r2SCAN+rVV10 gives LaYTe3 (Fddd) a net magnetization of 0.00 μ_B/atom.
r²SCAN predicts that HfPd2Cu (P4/mmm) has a net magnetization of 0.00 μ_B/atom.